With GGA-PBEsol, we obtain for the Cu(Mg) defect in ordered Mg0.5Zn0.5O (space group P4/mmm) (1/8 substitution) a lattice constant a of 3.020 Å, a lattice constant c of 4.199 Å, a mean distance from the doped site to its 6 nearest neighbours of 2.139 Å and a change in volume per atom of 0.156 %.

Calculations on the Vac(Cl)^0 defect (6-fold site) in Suzuki-type Na6MnCl8 (30-atom simulation cell) with r²SCAN yield a net spin moment of the cell of 9 μB and a largest spin moment on one atom of 4.436 μB.

With LAK, we obtain for In3Al3N4P2 (space group P3m1) (remark: doubtful: it includes the strain energy of another functional's geometry) an energy of formation of -0.40 eV per atom.

Calculations on a (100) film of MgZn2Te3 (about 11 Å thick ({110} on the underlying cubic axes)) with PBE+D4 yield an ionization potential of 5.33 eV.

With PW91, we obtain for a β-trisilicon tetranitride(0001) slab (4.4 Å slab) a theoretical smallest direct gap of 1.368 eV. In experiments on bulk Si3N4 (c (cubic), Fd-3m), the band gap is 4.8 eV.

With GGA-PBE, we obtain for the Se(P) defect (next to 1 Al and 3 Ga) in Ga2AlP3 (space group Cm) (1/15 substitution) a lattice constant a of 6.768 Å, a lattice constant b of 11.74 Å, a lattice constant c of 3.906 Å, a mean distance from the doped site to its 4 nearest neighbours of 2.562 Å and a change in volume per atom of 1.095 %.

With GGA-PBE, we obtain for MgLaAuAl (space group F-43m) a volume of 23.3 Å³ per atom.

With LDA (VWN), we obtain for Cd6S5Te (space group P3m1) a theoretical gap between filled and empty levels of 0.000 eV.